| formula | system | theory | quadrupole interaction constant eQV_zz/h for zirconium-91 [MHz] | net spin within the atom's Voronoi cell [electrons] |
|---|---|---|---|---|
| monoclinic O2Zr | (N_O–Al_Zr) defect complex, charge +3, spin 1/2, on the O site with 3 Zr at a mean 2.09 Å, about C1 symmetry, nucleus: Zr with 7 O at 2.07 to 2.31 Å, 3.23 Å from the atom with the most spin | r2SCAN on HSE06 geometries | -44.2 | 0.013 |